First-principles data

[DFT-PBEsol] rhombohedral Sc₆GaN₇ (space group No. 166): V/N = 10.9 Å3/atom